ordered InTe0.5S0.5 (space group Pmn2_1, No. 31) was studied in PBEsol (remark: doubtful: the cell and its end members may not have kept one structure), where its ΔH_mix relative to InS (Pnnm) and InTe (Pnnm) equals 37.92 meV/atom.

Within mBEEF, W2TiN3 (space group Cm, No. 8) is found to have a N(E) within ~0.2 eV of EF of 0.312 states/eV per atom.

BiBaK (space group F-43m, No. 216) was studied in RPA@r²SCAN, where its formation energy equals -0.83 eV per atom.

Within r2SCAN, RuTi2Mg3 (space group P4/mmm, No. 123) (same cell size and shape as Mg3Sc2Ru) is found to have a N(E) within ~0.2 eV of EF of 0.989 states/eV per atom, a Drude ħω_p (rms average over x, y and z) of 2.928 eV, an ωp (basal plane) of 3.196 eV, an intraband plasma frequency ωp (E ∥ c) of 2.300 eV, a product of resistivity and electron mean free path, averaged over directions of 17.91 10⁻¹⁶ Ω m² and a bulk resistivity × MFP, basal plane of 15.41 10⁻¹⁶ Ω m².

MoB3 (space group R-3m, No. 166) (under biaxial strain of +1.6% in the (0001) plane) was studied in r2SCAN, where its average volume per atom equals 9.3 Å^3/atom.

Within PBEsol+DMFT, Ti2HfSiC4 (space group P3m1, No. 156) (under biaxial strain of +1.6% in the (0001) plane) is found to have a long-time d-shell moment in the paramagnet (maximum over sites) of 0.033 μ_B and a largest instantaneous d-shell magnetic moment of 1.476 μ_B.

Within PBEsol+D3(BJ), β-GaS (space group P6_3/mmc, No. 194) (P63/mmc starting geometry) is found to have a formation energy of -0.84 eV per atom. In experiments on it, the formation enthalpy is -209.3 kJ/mol (298 K).

Within r2SCAN, CdSrBaSb2 (space group Cm, No. 8) is found to have an electron effective mass of 0.17 m₀.

Within r2SCAN, Ni2HfZrGe4 (space group P4mm, No. 99) is found to have a formation energy of -0.55 eV per atom.

Within PBEsol, AuCu2Y2Ca (space group I4mm, No. 107) (remark: without LO-TO splitting) is found to have a highest Γ-point phonon frequency of 201 1/cm.

Within PBEsol, WPbF6 (space group Fm-3m, No. 225) (same cell size and shape as CaWF6) (remark: without LO-TO splitting) is found to have a highest Γ-point phonon frequency of 724 1/cm.

Within SCAN+rVV10, AlIn3N2P2 (space group Cm, No. 8) (remark: doubtful: it includes the strain energy of another functional's geometry) is found to have a formation energy of -0.29 eV per atom.

Within r²SCAN+D3(BJ), SbP3O4F4 (space group P1) (remark: doubtful) is found to have a harmonic average of the effective mass of holes over crystal directions of 2.089 m₀.

Within r2SCAN, In2ZnSe4 (space group P-42m, No. 111) (under biaxial strain of +1% in the (001) plane) is found to have a calculated bandgap of 1.34 eV. Measurements on unstrained In2ZnSe4 (defect chalcopyrite, I-4) find a band gap of 1.82 eV (photoelectric).

AgAlSiSe4 (space group I-4) was studied in PBEsol, where its calculated direct gap Eg,dir equals 2.062 eV.

Within mBEEF, A15 AlMo3 (space group Pm-3n, No. 223) is found to have a N(E) within ~0.2 eV of EF of 0.438 states/eV per atom.